Calculated properties

Formula	Space group	Functional	Remark	Mixing energy relative to Ti3Cu2In3 and Ti3Cu2Pb3 in the P-62m structure [meV per atom]
orthorhombic Ti6Cu4In5Pb	Amm2, no. 38	HISS	doubtful: the cell and its end members may not have kept one structure	4.154